NbTiN2 (P4/mmm, no. 123), Te in dilute solid solution | r²SCAN | heat of solution of Te on N's site: 6.12 eV | heat of solution of Te on N's site at saturation: 6.74 eV | change of volume by one atom of Te on N's site: 21.2 Å³